alpha-aluminium oxide in R$\bar{3}$c, substitutional vanadium on the aluminum site, charge +2 / r2SCAN / separation between the vanadium atom and each of its 3 nearest oxygen atoms 1.78 angstrom / longitudinal force constant Φ$_L$(V–O) for the 3 O atoms nearest to V 15.6 eV/Å² / 4th to 6th shortest V–O interatomic distance 1.98 angstrom / radial spring constant between vanadium and the 4th to 6th closest oxygen atoms 3.2 eV/Å²